Computed values

monoclinic Sc4Mg3Bi (C2/m, #12)
functional: r²SCAN
elastic constant C46: 10.2 GPa

rhombohedral Mg3ZrFe8 (R3m, #160)
functional: r²SCAN
volume: 14.5 Å3/atom

Mg5RhAu6 (Immm)
functional: r²SCAN
elastic constant C44: 61.5 GPa
elastic constant C55: 16.9 GPa
elastic constant C66: 64.0 GPa

Cs2LiLuSb2 (Ibam)
functional: r2SCAN+rVV10
formation energy from the elements: -0.87 eV per atom